Rh2 Sn7 Y3 (Cmmm) by r²SCAN -> absorption of a small sphere in water (400 to 700 nm) 14 μm²/μm³, absorption of a small sphere in water (700 to 1350 nm) 5.2 μm²/μm³
CrFe2Ni (I4/mmm) by r²SCAN -> absorption of a small sphere in water (400 to 700 nm) 9.3 μm²/μm³, absorption of a small sphere in water (700 to 1350 nm) 3.4 μm²/μm³
Ag3 Au1 La2 Sn4 (P-4m2) by r²SCAN -> absorption of a small sphere in water (400 to 700 nm) 16 μm²/μm³, absorption of a small sphere in water (700 to 1350 nm) 5.9 μm²/μm³
rock-salt CeAs by r²SCAN+rVV10 -> absorption of a small sphere in water (400 to 700 nm) 11 μm²/μm³, absorption of a small sphere in water (700 to 1350 nm) 3.5 μm²/μm³
Ga3 Ge2 Ir1 Mg3 (P-62m) by r²SCAN -> absorption of a small sphere in water (400 to 700 nm) 10 μm²/μm³, absorption of a small sphere in water (700 to 1350 nm) 5.8 μm²/μm³
Ca1 Ge2 Sr2 Zn2 (R-3m) by r²SCAN+rVV10 -> absorption of a small sphere in water (400 to 700 nm) 19 μm²/μm³, absorption of a small sphere in water (700 to 1350 nm) 5.6 μm²/μm³
Au1 Ni1 (P4/nmm) by r²SCAN -> absorption of a small sphere in water (400 to 700 nm) 21 μm²/μm³, absorption of a small sphere in water (700 to 1350 nm) 3.1 μm²/μm³
YCuZn6 (R-3m) by r²SCAN -> absorption of a small sphere in water (400 to 700 nm) 16 μm²/μm³, absorption of a small sphere in water (700 to 1350 nm) 3.0 μm²/μm³
Ca3 Pd1 Pt8 (R3m) by r²SCAN -> absorption of a small sphere in water (400 to 700 nm) 18 μm²/μm³, absorption of a small sphere in water (700 to 1350 nm) 4.0 μm²/μm³
HfRuGa (P-62m) by r²SCAN -> absorption of a small sphere in water (400 to 700 nm) 10 μm²/μm³, absorption of a small sphere in water (700 to 1350 nm) 5.9 μm²/μm³
Rh6AuGa5 (Cmmm) by r²SCAN -> absorption of a small sphere in water (400 to 700 nm) 14 μm²/μm³, absorption of a small sphere in water (700 to 1350 nm) 5.5 μm²/μm³
As1 Ca1 Rh1 (I4/mmm) by r²SCAN -> absorption of a small sphere in water (400 to 700 nm) 19 μm²/μm³, absorption of a small sphere in water (700 to 1350 nm) 6.6 μm²/μm³
Fe1 Ir1 Zr2 (P4/mmm) by r²SCAN -> absorption of a small sphere in water (400 to 700 nm) 13 μm²/μm³, absorption of a small sphere in water (700 to 1350 nm) 5.4 μm²/μm³
La6Mg5Bi (Cmmm) by r²SCAN -> absorption of a small sphere in water (400 to 700 nm) 20 μm²/μm³, absorption of a small sphere in water (700 to 1350 nm) 4.5 μm²/μm³
Cr1 V2 W1 (Immm) by r²SCAN -> absorption of a small sphere in water (400 to 700 nm) 9.7 μm²/μm³, absorption of a small sphere in water (700 to 1350 nm) 4.4 μm²/μm³
ordered Hf0.5Zr0.5Rh (Amm2) by r²SCAN -> absorption of a small sphere in water (400 to 700 nm) 13 μm²/μm³, absorption of a small sphere in water (700 to 1350 nm) 5.6 μm²/μm³
Ga1 Ge1 Pd2 Sr1 (P4/nmm) by r²SCAN -> absorption of a small sphere in water (400 to 700 nm) 38 μm²/μm³, absorption of a small sphere in water (700 to 1350 nm) 4.4 μm²/μm³
Au1 Mg2 Sr1 Zn1 (I4mm) by r²SCAN -> absorption of a small sphere in water (400 to 700 nm) 25 μm²/μm³, absorption of a small sphere in water (700 to 1350 nm) 4.0 μm²/μm³
B2 Y2 Zn1 (Cmmm) by r²SCAN -> absorption of a small sphere in water (400 to 700 nm) 16 μm²/μm³, absorption of a small sphere in water (700 to 1350 nm) 10 μm²/μm³
Ba2 Rh1 Sn6 (P-3m1) by r²SCAN -> absorption of a small sphere in water (400 to 700 nm) 15 μm²/μm³, absorption of a small sphere in water (700 to 1350 nm) 5.1 μm²/μm³
YNi2Zn (P63/mmc) by r²SCAN -> absorption of a small sphere in water (400 to 700 nm) 21 μm²/μm³, absorption of a small sphere in water (700 to 1350 nm) 5.4 μm²/μm³
Co1 Mg1 Pt1 Ti1 (F-43m) by r²SCAN -> absorption of a small sphere in water (400 to 700 nm) 11 μm²/μm³, absorption of a small sphere in water (700 to 1350 nm) 4.1 μm²/μm³
Ag3 Ga1 Zn12 (P4/mmm) by r²SCAN -> absorption of a small sphere in water (400 to 700 nm) 7.4 μm²/μm³, absorption of a small sphere in water (700 to 1350 nm) 0.93 μm²/μm³
Ir1 Pt2 Rh1 (P4mm) by r²SCAN -> absorption of a small sphere in water (400 to 700 nm) 8.0 μm²/μm³, absorption of a small sphere in water (700 to 1350 nm) 1.5 μm²/μm³
ordered Mg0.5Zn0.5Zr (P4mm) by r²SCAN -> absorption of a small sphere in water (400 to 700 nm) 13 μm²/μm³, absorption of a small sphere in water (700 to 1350 nm) 4.3 μm²/μm³
Au8 Ga2 Ge1 (C2/m) by r²SCAN -> absorption of a small sphere in water (400 to 700 nm) 15 μm²/μm³, absorption of a small sphere in water (700 to 1350 nm) 2.4 μm²/μm³
B2 Ti1 W2 (P4/mbm) by r²SCAN -> absorption of a small sphere in water (400 to 700 nm) 12 μm²/μm³, absorption of a small sphere in water (700 to 1350 nm) 3.8 μm²/μm³
Ba1 Ca2 Si2 Zn2 (R-3m) by r²SCAN -> absorption of a small sphere in water (400 to 700 nm) 11 μm²/μm³, absorption of a small sphere in water (700 to 1350 nm) 6.4 μm²/μm³
Au1 Pt1 Sn2 (P-3m1) by r²SCAN -> absorption of a small sphere in water (400 to 700 nm) 17 μm²/μm³, absorption of a small sphere in water (700 to 1350 nm) 4.5 μm²/μm³
Ca1 Pb1 Pd1 (P-62m) by r²SCAN -> absorption of a small sphere in water (400 to 700 nm) 21 μm²/μm³, absorption of a small sphere in water (700 to 1350 nm) 5.7 μm²/μm³
Ni1 Pd1 Zn2 (P4/mmm) by r²SCAN -> absorption of a small sphere in water (400 to 700 nm) 23 μm²/μm³, absorption of a small sphere in water (700 to 1350 nm) 5.4 μm²/μm³
Y2ZnGa9 (P4/mmm) by r²SCAN -> absorption of a small sphere in water (400 to 700 nm) 6.5 μm²/μm³, absorption of a small sphere in water (700 to 1350 nm) 2.0 μm²/μm³